Simulation summary

According to r²SCAN, Ti2ZnAl2Ga in #10 has a density of states within about 0.4 eV of the Fermi energy of 0.436 states/eV per atom and a mixing energy relative to Ti2ZnAl3 and Ti2ZnGa3 in the Cmmm structure of -6.257 meV per atom. According to AM05, a neutral C interstitial defect (C_{i}) in NiCu11Sn4 in #25 (32-atom cell) has a density of states within about 0.4 eV of the Fermi energy of 0.274 states/eV per atom. According to PBEsol, CaLa2CSn in #123 has a density of states within about 0.4 eV of the Fermi energy of 0.362 states/eV per atom. At the BEEF-vdW level, a neutral Fe-on-Ni antisite defect (Fe_{Ni}) (site 6 of 9) in Fe3Co3PdNi9 in #6 (32-atom cell) shows a density of states within about 0.4 eV of the Fermi energy of 1.007 states/eV per atom, a degree of spin polarisation around EF of -63.03 %, a net μ_spin per cell of 40.14 μB and a maximum site-projected spin moment of 2.796 μB. At the PBEsol level, In2Au4BiSb in Pmm2 shows a density of states within about 0.4 eV of the Fermi energy of 0.377 states/eV per atom and a mixing energy relative to InAu2Bi and InAu2Sb in the Pmma structure of -2.941 meV per atom. At the optB88-vdW level, TaWMoSi6 in I4mm shows a density of states within about 0.4 eV of the Fermi energy of 0.211 states/eV per atom. At the r²SCAN+SOC level, a substitutional Ta impurity at the Ti site (Ta_{Ti}) in Ti2W in #164 (1 in 36) shows a density of states within about 0.4 eV of the Fermi energy of 1.303 states/eV per atom. According to rev-vdW-DF2+SOC, UPt4B in #191 has a density of states within about 0.4 eV of the Fermi energy of 1.162 states/eV per atom, a maximum site-projected spin moment of 1.677 μB and a largest magnitude of the atomic orbital moment μL of 2.260 μB.